- Zr4VCr3Ge4 (C2/m, monoclinic): SevenNet-0 (machine-learned potential) (remark: doubtful: the cell and its end members may not have kept one structure) energy of mixing from ZrVGe and ZrCrGe in the I4/mmm structure -7.176 meV/atom
- Zr4V3CrGe4 (C2/m, monoclinic): r2SCAN (remark: doubtful: the cell and its end members may not have kept one structure) energy of mixing from ZrVGe and ZrCrGe in the I4/mmm structure -12.52 meV/atom